First-principles data

With r2SCAN, we obtain for L12 Tl₃Tm (remark: 4f moments left out) a magnetic moment per atom of 0.0 Bohr magnetons per atom.
Calculations on Na3HS (R-3c) with r2SCAN yield a magnetic moment per atom of 0.0 Bohr magnetons per atom.
With r2SCAN, we obtain for NdOs2BeB (F222) (remark: 4f moments left out) a magnetic moment per atom of 0.0 Bohr magnetons per atom.
With vdW-DF-cx, we obtain for SnSiP (P-3m1) a magnetic moment per atom of 0.0 Bohr magnetons per atom.
With r2SCAN, we obtain for monoclinic barium carbonate a magnetic moment per atom of 0.0 Bohr magnetons per atom.
Calculations on LuRbS₂ (R3̄m, #166) with r2SCAN yield a magnetic moment per atom of 0.0 Bohr magnetons per atom.
With PBEsol, we obtain for CdHfRh₂ (Fm3̄m, #225) a magnetic moment per atom of 0.0 Bohr magnetons per atom.
Calculations on AcPtSi₃ (I4mm, #107) with PBEsol yield a magnetic moment per atom of 0.0 Bohr magnetons per atom.
With r2SCAN, we obtain for CdO₆Pb₂W (R3, #146) a magnetic moment per atom of 0.0 Bohr magnetons per atom.
Calculations on AlBCs₂S₄ (C2, #5) with r²SCAN+rVV10 yield a magnetic moment per atom of 0.0 Bohr magnetons per atom.
Calculations on Sc2NiZn (Fm-3m) with r2SCAN yield a magnetic moment per atom of 0.0 Bohr magnetons per atom.
With r²SCAN+rVV10, we obtain for InGa2Se3 (Cm) a magnetic moment per atom of 0.0 Bohr magnetons per atom.
With r²SCAN+rVV10, we obtain for B₂CNb₂ (R3̄m, #166) a magnetic moment per atom of 0.0 Bohr magnetons per atom.
With PBE, we obtain for Ca₃F₄Tl (P4/mmm, #123) a magnetic moment per atom of 0.0 Bohr magnetons per atom.
Calculations on ClTe (Cm, #8) with r²SCAN+D4 yield a magnetic moment per atom of 0.0 Bohr magnetons per atom.
Calculations on Ba3Br5F (Amm2) with r²SCAN+rVV10 yield a magnetic moment per atom of 0.0 Bohr magnetons per atom.
Calculations on CoGeTa (F4̄3m, #216) with r2SCAN yield a magnetic moment per atom of 0.0 Bohr magnetons per atom.
With r2SCAN, we obtain for Sr2Pt2Be (Immm) a magnetic moment per atom of 0.0 Bohr magnetons per atom.
Calculations on AsLiSbY (P4/nmm, #129) with r2SCAN yield a magnetic moment per atom of 0.0 Bohr magnetons per atom.
Calculations on I₂Sr₅Tl₄ (I4/mmm, #139) with r²SCAN+rVV10 yield a magnetic moment per atom of 0.0 Bohr magnetons per atom.
With r2SCAN, we obtain for AlGeLiPt (F4̄3m, #216) a magnetic moment per atom of 0.0 Bohr magnetons per atom.
With r2SCAN, we obtain for C₂OsPr (Amm2, #38) (remark: 4f moments left out) a magnetic moment per atom of 0.0 Bohr magnetons per atom.
With r²SCAN+D4, we obtain for ordered TeIBr (I4̄, #82) a magnetic moment per atom of 0.0 Bohr magnetons per atom.
Calculations on CuPbS₃Sc (Cmcm, #63) with r2SCAN yield a magnetic moment per atom of 0.0 Bohr magnetons per atom.